First-principles data

β-MoGe2 in I4/mmm | DFT-PBEsol | electronic density of states near the Fermi level (within about 0.2 eV): 0.233 states/eV per atom | average Fermi velocity: 4.003 10⁵ m/s
NaSb in P2_1/c | DFT-PBEsol | heat of formation: -0.3 eV/atom [expt.: formation enthalpy = -0.343 eV/atom (monoclinic, 298 K)]